Simulation summary

Task: estimate the ωB97M-V/SMD//B3LYP-D4 with no outer waters result for aqueous-phase [Pb(C₆H₄O₂)(H₂O)₂] (distorted seesaw, singlet, ligand bound by 2 phenolic O; ligand, in any protonation state: catecholate).
Answer: Wiberg bond order from Pb to the ligand's phenolic O 0.48 and Wiberg bond index (WBI) of the Pb–water bond 0.17